Crystal	Space group	Case	Theory	Remark	Si-29 contact hyperfine constant [MHz]	Anisotropic HF interaction constant b for ²⁹Si (defined by A∥ = a + 2b) [MHz]
diamond cubic Si	Fd3̄m	complex of interstitial carbon and germanium on a lattice site, charge -1, spin 1/2, about Cs symmetry, nucleus: Si with 1 C at 1.80 Å and 3 Si at 2.32 to 2.44 Å, 2.72 Å from the atom with the most spin	HSE06	the isotropic part lacks core polarization	-48.6	-0.79
β-Si₃N₄	P6₃/m	oxygen at the nitrogen position, charge -2, spin 1/2, on the N site with 3 Si at a mean 1.74 Å, about C1 symmetry, nucleus: Si with 1 O at 1.68 Å and 3 N at 1.79 to 1.83 Å, 2.92 Å from the atom with the most spin	r2SCAN on HSE06 geometries	this charge is never the stable one; the isotropic part lacks core polarization	-317	-18.2
3C-SiC	-	silicon vacancy, 3C polytype, charge -1, spin 3/2, about Td symmetry, nucleus: Si with 4 C at 1.88 to 1.89 Å, 3.58 Å from the atom with the most spin, mean of 6 alike	PBEsol on HSE06 geometries	the isotropic part lacks core polarization	0.41	-0.12